AgCdInS3 [Cm], (010) surface, 8.1 Å film by EV93 → E_vac − E_CBM 3.8 eV
AlBN2 [P-4m2], (100) surface, 7.0 Å film by r2SCAN → E_vac − E_CBM 3.1 eV
CoPS [P21/c], (100) surface, 10.7 Å film by HISS → E_vac − E_CBM 4.2 eV
aluminum(III) oxide (Al2O3) [P6_3/mmc, no. 194], (10-10) surface, thickness t = 10.5 Å by HSE06 → E_vac − E_CBM 2.9 eV [experimental value: Al2O3 (amorphous): electron affinity 3 eV]
Sn2PtSe6 [P-31m, no. 162], freestanding sheet, N = 2 layers by rVV10 → E_vac − E_CBM 4.9 eV
ordered Cd0.25Zn0.75Se0.5Te0.5 [P3m1, no. 156], (11-20) surface, thickness t = 6.3 Å by HSE06 → E_vac − E_CBM 3.3 eV
ordered Cd0.2Hg0.8S [Cm, no. 8], (010) surface, thickness t = 8.3 Å by PBEsol → E_vac − E_CBM 4.8 eV
CaTlI3, mercury replacing thallium in a sheet, substitution level 1/6 by HSE06 (remark: doubtful) → E_vac − E_CBM 4.6 eV
SrMnF6 [R-3m], (11-20) surface, 3.6 Å film by PBEsol+U → E_vac − E_CBM 5.7 eV
ordered Hf0.5Zr0.5O2 [I4_1/amd, no. 141], (110) surface, thickness t = 5.3 Å by N12 → E_vac − E_CBM 1.9 eV
ordered In0.8Al0.2N [Cm, no. 8], (010) surface, thickness t = 6.9 Å by TM → E_vac − E_CBM 4.5 eV
lutetium sesquitelluride (Lu2Te3) [R-3, no. 148], (11-20) surface, thickness t = 11.0 Å by HSE06 → E_vac − E_CBM 4.3 eV
NaMgCuF6 [P312, no. 149], (11-20) surface, thickness t = 7.7 Å by HISS (remark: doubtful: the run may have ended in a false, metastable or unconverged electronic or spin state) → E_vac − E_CBM 7.0 eV
K2AuAgO4 [Amm2, no. 38], (010) surface, thickness t = 10.7 Å by HSEsol → E_vac − E_CBM 3.3 eV
hexagonal YH3O3, (0001) surface, thickness t = 8.7 Å by vdW-DF3-opt1 → E_vac − E_CBM 1.9 eV
CdInSbSe [R3m], (11-20) surface, 11.2 Å film by PBEsol → E_vac − E_CBM 4.1 eV
zinc metasilicate (ZnSiO3) [R3m, no. 160], (11-20) surface, thickness t = 11.0 Å by optPBE-vdW → E_vac − E_CBM 4.3 eV
RbMgBi [P4/nmm, no. 129], (100) surface, thickness t = 7.4 Å by PBEsol → E_vac − E_CBM 3.1 eV
ordered Sn0.75Ge0.25S0.25Se1.75 [Cm, no. 8], freestanding sheet, N = 2 layers by r²SCAN+D3(BJ) (remark: doubtful) → E_vac − E_CBM 5.4 eV
Cs2NiH4 [I4/mmm, no. 139], (100) surface, thickness t = 6.1 Å by HSEsol → E_vac − E_CBM 1.1 eV
K2Mg2Si2O7 [P-31m], (10-10) surface, 8.8 Å film by LDA → E_vac − E_CBM 0.4 eV
Li2ZrO3 [Cmmm], (010) surface, 14.2 Å film by vdW-DF-cx → E_vac − E_CBM 2.4 eV
Pb4GeSe5 [I4, no. 79], (110) surface, thickness t = 13.4 Å by HSEsol → E_vac − E_CBM 3.4 eV
Ca2MgO3 [Immm, no. 71], (001) surface, thickness t = 9.8 Å by r2SCAN → E_vac − E_CBM 1.0 eV